Ga2NP (Cm), neutral Ga vacancy (site 1 of 4), 32-atom cell; SCAN+rVV10; calculated electronic gap between occupied and empty levels: 0.000 eV
B7PTa4 (Cmmm), two solute atoms near each other; r²SCAN (remark: doubtful); pair interaction energy (negative = attractive): -0.340 eV
cesium strontium fluoride (R-3c), neutral vacant F site, 30-site supercell; HSE06 (remark: doubtful: a hybrid seldom loses a moment, so this one has probably kept a false state from its start); calculated maximum bandgap in the neighbourhood of the Fermi energy: 6.722 eV; calculated electronic gap between occupied and empty levels: 0.000 eV; cell spin magnetic moment: 0.000 μ_B; maximum atom-resolved spin moment: 0.000 μ_B
Nb11Ta (Immm), (001) surface plane, thickness t = 4.9 Å; r²SCAN; N(E) within ~0.2 eV of E_F: 0.767 states/eV per atom
Mn2S6Ti, neutral vacant Mn site in a sheet, 27-site supercell; r²SCAN; electron affinity: 5.7 eV
Bi2Pd (Fm-3m), (110) surface plane, thickness t = 7.2 Å; r²SCAN; electron work function: 4.2 eV
scandium oxybromide (Pmmn), two-dimensional crystal, 2-layer-thick film; HSE06+D3(BJ); IP: 8.1 eV
potassium nitrite (P2_1/c), (001) surface plane, thickness t = 6.7 Å; r²SCAN; IP: 5.5 eV
CdHg2S4Zn (I-42m), (100) surface plane, thickness t = 5.7 Å; PBEsol; IP: 6.1 eV
Br2CdI2Pb (C2/m), two-dimensional crystal, 2-layer-thick film; PBEsol+D3(BJ); calculated minimum vertical band gap: 2.819 eV
CdSe4Y2 (I4_1/amd), P on the Se site, site fraction 1/16; PBEsol (remark: doubtful); cell spin magnetic moment: 0.294 μ_B; maximum atom-resolved spin moment: 0.091 μ_B
MgC2 (P42/mnm), Mo substituting for Mg, 1 in 16; LDA; calculated maximum bandgap in the neighbourhood of the Fermi energy: 1.019 eV; calculated electronic gap between occupied and empty levels: 0.199 eV
LaCo2B2 (I4/mmm), neutral Co vacancy, 25-atom cell; r²SCAN; mean outward NN displacement Δr around the defect: -0.177 Å; largest atomic shift in the host crystal: 0.243 Å
Ag2CuSnTe4 (I-42m), neutral Sn on the Cu site, pure-element reservoirs, 32-atom supercell; PBEsol; formation enthalpy: 0.2 eV
FGeSr (R-3m), (11-20) surface plane, thickness t = 4.1 Å; WC; calculated minimum vertical band gap: 0.741 eV
NbPRh (Pnma), neutral O in an interstitial position, 24-site supercell; r²SCAN; N(E) within ~0.4 eV of E_F: 0.517 states/eV per atom
SrCa2Ir (Cmcm), (001) surface, 9.2 Å film; mBEEF; electron work function: 2.9 eV
LiLuTe2 (R-3m), (11-20) surface, 6.3 Å film; mBEEF; electron affinity: 3.7 eV
AgTiZn6 (P4/mmm), Sc on the Ti site, site fraction 1/4; PBEsol; energy of substitution: -0.4 eV
Hf2CuGa2 (P4/mbm), (100) surface, 12.7 Å film; r²SCAN; N(E) within ~0.2 eV of E_F: 0.422 states/eV per atom
BiCu2Sc2 (P4/mbm), neutral N in an interstitial position, pure-element reservoirs, 30-atom supercell; LDA (remark: doubtful: it includes the strain energy of another functional's geometry); formation enthalpy: -2.6 eV
As6Ca3HfSc2 (C2/m); PBEsol; mean atomic volume: 22 Å³/atom
Gd2SiO5 (P21/c); r²SCAN; maximum atom-resolved spin moment: 6.756 μ_B
MgSc5Pt4 (P4/mmm), (101) surface, 9.8 Å film; r2SCAN+SOC; calculated band gap E_g: 0.0 eV